First-principles data

Q: What does MACE-MPA-0 (machine-learned potential) give for RhRu2 [P-3m1]?
A: The average volume per atom is 14 Å³/atom.

Task: estimate the DFT (r2SCAN) result for Al2NP [P3m1] (remark: without LO-TO splitting).
Answer: highest phonon wavenumber at q = 0 (without LO–TO splitting) 665 cm⁻¹